formula & symmetry & case & theory & remark & result \\
\hline
HfZrN2 & #59 & - & HSE12 & - & density of electronic states g(E) within roughly 0.4 eV on either side of the Fermi level 0.184 states/eV per atom \\
Ca3Mg4 & #176 & - & r2SCAN+D3(BJ) & - & density of electronic states g(E) within roughly 0.4 eV on either side of the Fermi level 0.732 states/eV per atom \\
SrPtNiGa2 & #129 & neutral missing nickel atom (v_Ni), 30-atom supercell & optB88-vdW & - & density of electronic states g(E) within roughly 0.4 eV on either side of the Fermi level 0.511 states/eV per atom \\
B2 NiMn & - & indium-on-manganese substitution (In_Mn), substituted fraction x = 1/16 & r2SCAN & - & density of electronic states g(E) within roughly 0.4 eV on either side of the Fermi level 0.490 states/eV per atom; spin polarization ratio near the Fermi energy -38.36 %; total magnetic moment per cell 72.18 μ_B; largest atomic spin magnetic moment 3.889 μ_B \\
Zr2PtSi2 & #71 & neutral antisite platinum on the silicon sublattice (Pt_Si), 35-atom supercell & r2SCAN+SOC & - & density of electronic states g(E) within roughly 0.4 eV on either side of the Fermi level 0.513 states/eV per atom \\
A15 V3Sb & - & lead-on-antimony substitution (Pb_Sb), substituted fraction x = 1/8 & rev-vdW-DF2 & - & density of electronic states g(E) within roughly 0.4 eV on either side of the Fermi level 0.949 states/eV per atom \\
Mo2SnSe6 & #8 & neutral antisite tin on the molybdenum sublattice (Sn_Mo) (site 2 of 2), 27-atom supercell & r2SCAN+rVV10 & doubtful: the cells may differ in a second way, such as a distortion that only some of them made, so their differences needn't come from the stated change & density of electronic states g(E) within roughly 0.4 eV on either side of the Fermi level 0.242 states/eV per atom \\
Ti4ZnN2 & Cmcm & neutral Ti vacancy (4-fold site), 42-atom cell & LDA & - & density of electronic states g(E) within roughly 0.4 eV on either side of the Fermi level 0.551 states/eV per atom \\